Computed values

interstitial-type H defect near the boundary of non-crystalline La₂O₃ on non-crystalline SiO₂, 4.0 Å into the amorphous La2O3 from interface 1, bonded to 1 O at charge +2, bonded to 2 La at charge -1 by HSE06 (remark: one site in one model; the H stays a proton, with its electrons on the stack's own atoms; a charge may be bound only by the small cell; this method missed its lab check) → A_iso(139La) of the atom with the highest spin population, q = 0 154.7 MHz